DFT results

a-Al₀.₆₁Si₀.₃₉O₀.₉₉₄N₀.₄₆₈ was studied in a learned potential, where its mass density ρm equals 2.859 g/cc, its number of atoms per unit volume equals 85.00 atoms/nm³ and its average coordination number of the cations equals 4.192.